Computed values

Formula & Space group & Method & Remark & ΔH$_{mix}$ relative to LaY$_{5}$As$_{6}$ (C2/m) and LaY$_{5}$P$_{6}$ (C2/m) [meV atom⁻¹] \\
\hline
LaY$_{5}$As$_{3}$P$_{3}$ & Cm, No. 8 & AM05 & doubtful: it includes the strain energy of another functional's geometry & 4.643 \\